Simulation summary

Task: estimate the GGA-PBEsol result for cubic perovskite rubidium lead iodide.
Answer: calculated band gap 1.14 eV

Q: What does GGA-PBEsol give for MoRh (space group P4/mmm, tetragonal)?
A: The density of states within about 0.2 eV of the Fermi level is 0.512 states/eV per atom, the mean Fermi velocity is 7.319 10⁵ m/s, the shear modulus (Hill average) is 160.4 GPa, the Young's modulus (Hill average) is 408.0 GPa, the Poisson's ratio (Hill average) is 0.272 and the longitudinal speed of sound in a polycrystal is 6.648 km/s.

Q: What does optB88-vdW give for MoSnTe4 (space group P-6m2)?
A: The volume is 30.5 Å³ per atom.

Task: estimate the r2SCAN+D3(BJ) result for cubic ruthenium tetroxide (+2.4% equibiaxial strain in (111)).
Answer: calculated band gap 2.62 eV

Q: What does GGA-PBE give for CaCdZnS3 (space group P3m1, trigonal) (ε_biax = +2% in the (0001) plane, all other strains zero) (remark: without LO-TO splitting)?
A: The highest zone-center phonon is 314 cm⁻¹.

Task: estimate the PBE0@PBE result for Ba2Hf2O5S (space group Pmmm, orthorhombic) (pressurized to 12 GPa).
Answer: calculated band gap 4.16 eV

Task: estimate the GGA-PBEsol result for BaSrHf2O6 (space group Fm-3m) (+3% biaxial strain in the (001) plane).
Answer: volume 14.8 Å³ per atom

Task: estimate the r²SCAN result for Al2AsSb (space group R3m, rhombohedral) (uniaxial strain ε = -1% along [11-20]).
Answer: lattice constant a 4.191 Å, lattice constant c 20.63 Å, density 4.005 g/cm³, mean distance to the nearest neighbour 2.514 Å, shortest distance from Al to its first shell of neighbours 2.463 Å and longest distance from Al to its first shell of neighbours 2.666 Å